[HSE] TeTi2 (P63/mmc): DOS within ~0.2 eV of E_F = 0.481 states/eV per atom
[TM] La2TeS (R3m) (remark: doubtful: the average over energy may be far from the value at the Fermi level itself, and can even change the other way): DOS within ~0.2 eV of E_F = 0.210 states/eV per atom
[HSE] IrMgPtTi (I-4m2): DOS within ~0.2 eV of E_F = 0.221 states/eV per atom, mean Fermi velocity ⟨v_F⟩ = 8.092 10⁵ m/s
[vdW-DF3-opt2] CdMoTi2 (P4/mmm): DOS within ~0.2 eV of E_F = 0.933 states/eV per atom, mean Fermi velocity ⟨v_F⟩ = 3.017 10⁵ m/s
[r²SCAN+rVV10] Fe2MoNSc (P4/mmm) (remark: not the ground state): DOS within ~0.2 eV of E_F = 0.516 states/eV per atom, spin polarisation in the vicinity of the Fermi level = -67.44 %, highest spin magnetic moment among all atomic sites = 2.399 Bohr magnetons
[vdW-DF3-opt1] AlCZr2 (R-3m), using the Zr2GaC cell parameters: DOS within ~0.2 eV of E_F = 0.382 states/eV per atom, mean Fermi velocity ⟨v_F⟩ = 4.563 10⁵ m/s
[r²SCAN] In2TiZn (P4/mmm): DOS within ~0.2 eV of E_F = 0.312 states/eV per atom
[r²SCAN+SOC] CuPt4 (I4/m), biaxially strained by +0.8% in the (001) plane: DOS within ~0.2 eV of E_F = 1.055 states/eV per atom, total energy per atom referenced to zero strain = 1.017 meV/atom, ⟨σ_∥⟩ (tension positive) = 1.483 GPa